Relaxed structures from a DFT study of the gas-phase protolysis Nb(NH2)2Cl3 + NH3 → Nb(NH2)3Cl2 + HCl

They can include metastable forms and fragments. Learned potentials proposed many of the starting structures.

A free molecule (3 Cl, 4 H, 2 N and 1 Nb atoms, singlet), relaxed in ωB97X-D3(BJ):
10
pbc="F F F"
Nb 0.152 -0.531 0.035
Cl 0.095 -0.87 -2.276
Cl 1.224 -0.256 2.093
Cl 0.151 -2.826 0.358
N -1.621 0.075 0.408
H -1.95 1.03 0.357
H -2.349 -0.571 0.691
N 1.165 1.072 -0.452
H 1.773 1.552 0.197
H 1.359 1.325 -1.412

A free molecule (2 Cl, 6 H, 3 N and 1 Nb atoms, singlet), relaxed in ωB97X-D3(BJ):
12
pbc="F F F"
Nb -0.074 -0.569 0.184
Cl 0.431 -1.878 2.021
Cl -1.175 -2.226 -1.11
N -1.771 0.41 0.145
H -2.562 0.107 -0.406
H -1.922 1.303 0.588
N 0.842 0.966 1.014
H 1.026 1.869 0.594
H 1.201 0.938 1.96
N 1.119 -0.354 -1.363
H 1.958 0.206 -1.365
H 0.929 -0.773 -2.262

The reactants' complex (3 Cl, 7 H, 3 N and 1 Nb atoms, singlet), relaxed in ωB97X-D3(BJ):
14
pbc="F F F"
Nb -0.155 -0.085 -0.354
Cl 0.529 -2.221 0.383
Cl -2.476 -0.659 -0.447
Cl -0.548 2.239 -0.205
N -0.115 -0.327 -2.275
H 0.704 -0.204 -2.854
H -0.928 -0.594 -2.816
N 1.734 0.404 -0.106
H 2.47 -0.26 0.093
H 2.079 1.355 -0.116
N -0.749 0.073 1.922
H -1.488 0.76 2.028
H -1.092 -0.828 2.242
H 0.035 0.347 2.505
